Simulation summary

r2SCAN run on interstitial H at the (211) twin boundary in θ-CuAl2, most energetically favourable interstice, solute density of one atom per 0.74 nm² (remark: not checked against measurements) finished: segregation energy from an interstitial site in bulk CuAl2 (negative if bound) = -0.12 eV